Crystal & Symmetry & Functional & Result \\
\hline
AlGaI₆Sn & R3 & SevenNet-0+D3(BJ) (machine-learned potential) & elastic stiffness constant C44 3.70 GPa; largest normal-mode wavenumber at the simulation cell's Brillouin-zone center 334.9 cm⁻¹; mixing enthalpy with respect to R3 Ga₂SnI₆ and R3 Al₂SnI₆ -11.49 meV per atom; Poisson's ratio (Hill) 0.333 \\
Mo2Ru4CuAl & R-3m & MACE-MPA-0 (machine-learned potential) & elastic stiffness constant C44 61.53 GPa; Poisson's ratio (Hill) 0.383; longitudinal acoustic velocity (polycrystalline average) 6.105 km s⁻¹; shear sound speed (polycrystalline) 2.663 km s⁻¹; θD from the mean sound velocity 370.8 K \\
ordered YTe₀.₅Se₁.₅ & P-4m2 & SevenNet-0 (machine-learned potential) & elastic stiffness constant C44 15.96 GPa; Poisson's ratio (Hill) 0.399; longitudinal acoustic velocity (polycrystalline average) 4.120 km s⁻¹; shear sound speed (polycrystalline) 1.686 km s⁻¹; θD from the mean sound velocity 194.3 K \\
Mo₂NiPt & P4/mmm & PET-OMat-S (machine-learned potential) & elastic stiffness constant C44 156.8 GPa; Poisson's ratio (Hill) 0.304 \\